HSE06 ΔSCF on r2SCAN+rVV10 geometries run on α-quartz SiO2(10-10) (vicinal silanol density 7.6 nm⁻²), Cl atom (bonded to Al; accepting an H bond from O) of intact adsorbed AlMe2Cl, surface concentration Γ = 0.76 nm⁻² (remark: not checked against measurements) finished: core-level Cl 2p3/2 binding-energy shift (relative to Cl bonded to Al in gaseous AlMe2Cl) = -0.96 eV